We ran AM05 on SnMgS$_{2}$ (P4mm, No. 99) and found that its calculated minimum direct energy gap is 1.297 eV.
We ran SevenNet-l3i5 (machine-learned potential) on TaAsO (C2/m, No. 12) and found that its heat of formation is -1.2 eV per atom.
We ran GGA-PBE on WMoNbO9 (P4mm) and found that its calculated bandgap is 0.0 eV.
We ran GGA-PBE on Ca2Si (Fm-3m) and found that its shear modulus (VRH average) is 24.80 GPa, its VRH Young's modulus is 60.84 GPa, its C$_{11}$ is 83.22 GPa, its C$_{12}$ is 14.03 GPa and its C$_{44}$ is 19.80 GPa.
When WCoGe (P-62m) (spins ferromagnetic) is calculated with GGA-PBEsol, the total magnetic moment per atom is 0.3 μB per atom.
We ran PBE+D3 on Mg3Zn4O7 (R3m) (R3m order with 14% unlike pairs) and found that its heat of formation is -1.9 eV per atom.
When CrMoCN (P3m1, No. 156) ((0001) in-plane biaxial strain of -1%) is calculated with GGA-PBEsol, the volume per atom is 11 Å³/atom.
We ran GGA-PBEsol on Fe2BiAsO6 (R3) (+2% biaxial strain in the (0001) plane) and found that its out-of-plane strain ε$_{⊥}$ for the (0001) orientation is -1.352 %.